DFT results

When rhombohedral magnesium orthotellurate (Mg₃TeO₆) (space group R3, no. 146) is calculated with DFT (r2SCAN), the mean Mg on-site force constant is 171 N/m, the mean Te on-site force constant is 791 N/m and the mean O on-site force constant is 242 N/m.

We ran DFT (r2SCAN) on orthorhombic Cu₂MnGeS₄ (space group Pmn2₁, no. 31) and found that its mean Cu on-site force constant is 65 N/m, its mean Mn on-site force constant is 104 N/m, its mean Ge on-site force constant is 234 N/m and its mean S on-site force constant is 152 N/m.

We ran DFT (r2SCAN) on perovskite-type NdRh₃B and found that its mean Nd on-site force constant is 143 N/m, its mean Rh on-site force constant is 148 N/m and its mean B on-site force constant is 178 N/m.

We ran DFT (r2SCAN) on monoclinic barium thiocyanate (Ba(SCN)₂) (space group C2/c, no. 15) and found that its mean Ba on-site force constant is 77 N/m, its mean C on-site force constant is 750 N/m, its mean N on-site force constant is 577 N/m and its mean S on-site force constant is 221 N/m.

When trigonal ZnMnSe₂ (space group P3m1, no. 156) is calculated with DFT (r2SCAN), the mean Zn on-site force constant is 89 N/m, the mean Mn on-site force constant is 107 N/m and the mean Se on-site force constant is 126 N/m.

We ran DFT (r2SCAN) on monoclinic Sc₄Se₅S (space group C2/m, no. 12) and found that its mean Sc on-site force constant is 113 N/m, its mean Se on-site force constant is 105 N/m and its mean S on-site force constant is 88 N/m.

We ran DFT (r2SCAN) on monoclinic Na₂S₄O₆·2H₂O (space group C2, no. 5) and found that its mean Na on-site force constant is 53 N/m, its mean H on-site force constant is 286 N/m, its mean S on-site force constant is 657 N/m and its mean O on-site force constant is 423 N/m.

We ran r²SCAN+U on Sr2Ti6O13 (space group C2/m) and found that its mean Sr on-site force constant is 62 N/m, its mean Ti on-site force constant is 350 N/m and its mean O on-site force constant is 196 N/m.

When trigonal Bi₄SnTe₇ (space group P-3m1, no. 164) is calculated with r²SCAN+rVV10, the mean Bi on-site force constant is 70 N/m, the mean Sn on-site force constant is 47 N/m and the mean Te on-site force constant is 67 N/m.

When monoclinic Ge₂V₂O₇ (space group C2/c, no. 15) is calculated with r²SCAN+U, the mean Ge on-site force constant is 569 N/m, the mean V on-site force constant is 375 N/m and the mean O on-site force constant is 277 N/m.

We ran DFT (r2SCAN) on Lu2Sn2O7 (space group Fd-3m) and found that its mean Lu on-site force constant is 166 N/m, its mean Sn on-site force constant is 473 N/m and its mean O on-site force constant is 217 N/m.

When L21 Co₂FeAl is calculated with DFT (r2SCAN), the mean Co on-site force constant is 194 N/m, the mean Fe on-site force constant is 196 N/m and the mean Al on-site force constant is 182 N/m.

We ran r²SCAN+U on triclinic CuMoF₆ (space group P-1, no. 2) and found that its mean Cu on-site force constant is 211 N/m, its mean Mo on-site force constant is 569 N/m and its mean F on-site force constant is 136 N/m.

We ran DFT (r2SCAN) on 6H-Ba₃ZnRu₂O₉ and found that its mean Ba on-site force constant is 90 N/m, its mean Zn on-site force constant is 115 N/m, its mean Ru on-site force constant is 558 N/m and its mean O on-site force constant is 169 N/m.

We ran r²SCAN+rVV10 on Pb3Bi2S6 (space group C2/m) and found that its mean Pb on-site force constant is 58 N/m, its mean Bi on-site force constant is 94 N/m and its mean S on-site force constant is 70 N/m.

When LiTaF6 (space group R-3) is calculated with DFT (r2SCAN), the mean Li on-site force constant is 47 N/m, the mean Ta on-site force constant is 740 N/m and the mean F on-site force constant is 159 N/m.